crystal & symmetry & system & method & remark & result \\
\hline
hydroxylated monoclinic HfO2(-111), with 2.3 terminal OH and 2.3 bridging OH per nm² & - & reaction O-H* + HfCp2Me2 → O-Hf(C5H5)2Me* + CH4 (first ligand exchange), 1.31 nm² cell & r2SCAN+rVV10 & - & transition-state Bader charge of the reacting O atom -1.31 e; transition-state Bader charge of the reacting H atom 0.49 e; transition-state Bader charge of the reacting Hf atom 2.24 e; transition-state Bader charge of the reacting C atom -0.45 e \\
cyclo-C(C)CHCHC(CC)CHCH adsorbed on Ru(0001) & - & - & RPBE//rev-vdW-DF2 & the same calculation in rev-vdW-DF2 missed its lab check & formation energy relative to CH$_{4}$(g) and H$_{2}$(g) 12.27 eV \\
amorphous Si$_{3}$N$_{4}$ surface with 4.3 NH$_{2}$ nm⁻² and 4.3 NH nm⁻² & - & reaction [C4H11N]* + HfCl4 → [C4H11N]·HfCl4* at a full inhibitor layer of butylamine (bound by BuNH2 → C4H11N*; 1.7 per nm²), supercell area of 1.16 nm² & ωB97M-V//r2SCAN+rVV10 & not checked against measurements; its edge-sharing tetrahedra may be unusually reactive; one patch of a glass that a learned potential made; the reference layer relaxed to a lower form; the slab has a lower form & ΔE$_{r}$ for forming the adsorbed products from the non-interacting reactants -1.75 eV \\
divanadium phosphide & Pnma, orthorhombic & r2SCAN cell and atomic positions, with c > a > b & DFT (r2SCAN) & - & mean Fermi velocity v$_{F}$ 3.36 ×10⁵ m/s \\
clean (110) surface of tungsten & - & reaction [C6H5N]H* + HfCp2Cl2 → [C6H5N]Hf(C5H5)2Cl* + HCl (HfCp2Cl2 = dichlorobis(cyclopentadienyl)hafnium) at a full inhibitor layer of aniline (bound by aniline → C6H6N* + ½ H2; 2.0 per nm²), supercell area of 1.48 nm² & r2SCAN+rVV10 & not checked against measurements; from a constrained structure, not a true saddle & apparent activation energy relative to the separated reactants 0.01 eV; activation barrier from the adsorbed state 1.05 eV \\
zincblende SiGe & - & point defect V$_\text{Si}$, atomically ordered alloy, global-minimum geometry for each charge state q & DFT (r2SCAN) & the spin is unsure; not checked against measurements & lowest principal elastic dipole moment at charge 0 (positive sign: defect expands the lattice) -13.4 eV; median of the three elastic dipole tensor eigenvalues for the defect with charge 0 (positive when the crystal tends to expand) -13.4 eV; maximum eigenvalue of the elastic dipole tensor P$_{ij}$ for q = 0 (positive = expansive) 1.9 eV \\
gaseous P(NMe2)2 & - & name: bis(dimethylamido)phosphorus & binary-encounter-Bethe (BEB) theory on Hartree-Fock orbitals with an ωB97M-V threshold & not checked against measurements & 8 eV total electron ionisation (EI) cross-section 0.453 Å²; 10 eV total electron ionisation (EI) cross-section 0.983 Å²; 12 eV total electron ionisation (EI) cross-section 1.74 Å²; 15 eV total electron ionisation (EI) cross-section 3.30 Å²; 20 eV total electron ionisation (EI) cross-section 7.13 Å²; 30 eV total electron ionisation (EI) cross-section 13.0 Å² \\
free-standing (112) slab of tetragonal (P42/nmc) Hf$_{0.5}$Zr$_{0.5}$O$_{2}$ with 8 cation layers & - & indexed on a 3.6 × 3.6 × 5.2 Å cell, Hf and Zr in alternate planes, in-plane lattice relaxed, with areas as cut, bare & one-shot HSE06 on r2SCAN+rVV10 orbitals and geometries & not checked against measurements; the film left that phase as it relaxed, and what it became depends on the search & surface excess energy per unit area relative to the parent crystal, averaged over both sides 1.374 J/m^2; excess energy over the monoclinic bulk crystal (space group P21/c) 519.0 meV per cation \\
e + ZrF$_{4}$(C$_{2}$H$_{4}$) → F + ZrF$_{3}$(C$_{2}$H$_{4}$)+ + 2e (dissociative ionization, gas phase) & - & - & ωB97M-V//ωB97X-D3(BJ) & not checked against measurements & thermodynamic threshold energy at 0 K 13.09 eV \\
amorphous 5:1:6 indium-gallium-zinc oxide & - & In atom (bonded to 6 O; 3.84 Å from the defect) at an O vacancy (charge 0; the missing O was bonded to 1 In, 1 Ga and 1 Zn; nearest metals Zn at 1.5 Å, Ga at 1.7 Å, In at 2.7 Å, Zn at 3.2 Å and Zn at 3.4 Å) & LAK on r2SCAN geometries & such values missed their lab check, which had only other elements; a learned potential made the glass; it may ionize in a larger cell & ¹¹⁵In quadrupole coupling C_Q (eQV_zz/h) 107 MHz \\
IGZO & R3m, rhombohedral & point defect H$_\text{i}$, ordered cell, q = +1, no phonon-electron scattering, n$_{def}$ = 1e20 cm⁻³, isotropic average & HSE06 (partly with r2SCAN force constants) + T-matrix and Boltzmann transport & the same calculation in r2SCAN missed its lab check on dopants that give free carriers; the defect's scattering is probably a little low; the real, disordered material conducts heat much less well; rough, as an atom is too loosely held to be harmonic & κ$_{lat}$ at 300 K with defect-induced IFC changes alone (defect mass set to zero) 19.3 W/(m·K) \\
vapor-phase conversion of TiI4 and SiH3 into TiI3 and SiH3I by an abstraction mechanism & - & - & PBE0-D3(BJ)//ωB97X-D3(BJ) & the same calculation in ωB97M-V missed its lab check on transition metals' reaction enthalpies & molar reaction enthalpy Δ$_{r}$H at T = 298 K -79.7 kJ/mol \\
gas-phase dissociation In(allyl)Me2 → In(allyl)Me + CH3 & - & - & ωB97M-V//ωB97X-D3(BJ) & not checked against measurements & bond cleavage energy at 0 K 2.69 eV \\
bare CoO(100) & - & reaction Co* + Al(CH3)3(g) → [1 Al in Co's place, with 1 CH3 adsorbed]* + Co(CH3)2(g) at a top Co atom (originally bonded to 5 O), 1.42 nm² cell & rev-vdW-DF2//r2SCAN+rVV10 & not checked against measurements; its electronic state is in doubt & conversion reaction energy -0.24 eV \\
Se-substituted GaAs (F-43m, As-site dopant fraction 6.25%, dopant concentration 1.4×10²¹ cm⁻³) & - & non-SOC calculation, ordered array of neutral impurities, host at its undoped r2SCAN lattice constants & DFT (r2SCAN) & not checked against measurements & carrier group velocity at the Fermi surface divided by that of the pristine host band, corrected for the array's zone folding 0.97; unfolded-band spectral weight at k$_{F}$ 91 %; projection of the band onto Se atoms at the Fermi surface 4.9 %; projection of the pristine host band onto the atom the dopant replaces, at the Fermi surface 2.4 % \\
gas-phase EI fragmentation pathway GeFCl$_{2}$ + e⁻ → GeCl$_{2}$ + F⁺ + 2e⁻ & - & - & CCSD(T)//ωB97X-D3(BJ) & not checked against measurements & thermodynamic threshold energy at 0 K 20.50 eV \\
gas-phase dissociative ionization e⁻ + TiCp2Me2 → TiCpMe2⁺ + Cp + 2 e⁻ & - & - & PBE0-D3(BJ)//ωB97X-D3(BJ) & not checked against measurements & thermodynamic threshold energy at 0 K 9.71 eV \\
(10$\bar{1}$0)-oriented pentatitanium trisilicide surface & P6$_{3}$/mcm, hexagonal & outer planes as cut: Ti2/Ti2/Si2/Si2 at depths of 0.0/0.5/0.9/2.3 Å & rev-vdW-DF2 & not checked against measurements & surface energy (at mid-range chemical potentials) 2.61 J/m^2; surface energy (Si-poor limit) 2.52 J/m^2; surface energy (Si-rich limit) 2.70 J/m^2 \\
diamond (carbon) & - & point defect Mg$_\text{i}$, q = +2, n$_{def}$ = 1 × 10²⁰ cm⁻³, no scattering by free carriers & r2SCAN + T-matrix and Boltzmann transport & this method missed its lab check on dopants that give free carriers & κ$_{ph}$ at T = 200 K 1190 W/(m·K); κ$_{ph}$ at T = 400 K 418 W/(m·K); κ$_{ph}$ at T = 600 K 334 W/(m·K) \\
wurtzite InN, 180° domain wall, (10$\bar{1}$0) wall plane & - & zigzag-type domain wall, IDB* configuration, strained biaxially by -4% transverse to the polar axis & r2SCAN+rVV10 & not checked against measurements; one structure has almost no gap; small changes of the gap are unreliable & computed band gap (of a single domain, on the supercell's k-mesh) 0.00 eV; computed band gap (with the walls, on the supercell's k-mesh) 0.00 eV; VBM energy measured from the VBM of a single domain 0.01 eV; E$_{c}$ − E$_{c}$(single domain) 0.01 eV \\
gaseous SiCl(NMe2)2 & - & name: chlorobis(dimethylamido)silicon & ωB97M-V//ωB97X-D3(BJ) & - & energy change on structural relaxation of the cation after vertical ionization -1.51 eV; anion relaxation energy (E$_{relaxed}$ − E$_{neutral}$ geometry) -0.93 eV \\
one Cu adatom on a bare (010)-oriented NiSi surface (Pnma cell with its shortest axis along b) & - & - & transition-state theory on rev-vdW-DF2 with r2SCAN+rVV10's prefactor & the same calculation in r2SCAN+rVV10 missed its lab check on barriers; the adatom is metastable, as it's lower once it enters or rearranges the surface; the thin slab distorts; the surface is metastable, as it has a lower form & per-path rate constant for hopping in the lowest-barrier direction at 25 °C 30000 s⁻¹; per-path rate constant for hopping in the lowest-barrier direction at 100 °C 1.3e+06 s⁻¹; per-path rate constant for hopping in the lowest-barrier direction at 250 °C 9.4e+07 s⁻¹; per-path rate constant for hopping in the lowest-barrier direction at 400 °C 1e+09 s⁻¹ \\
gaseous MoF6 & - & name: molybdenum hexafluoride & ωB97M-V//ωB97X-D3(BJ) & - & F 2p character of the orbital vacated on vertical ionization 100 %; rms radius of the hole orbital for vertical ionization 1.7 Å \\
gas-phase ion-pair formation e⁻ + SnH2(NMe3) → SnH2⁻ + NMe3⁺ + e⁻ & - & - & ωB97M-V//ωB97X-D3(BJ) & not checked against measurements & thermodynamic threshold energy at 0 K 7.61 eV \\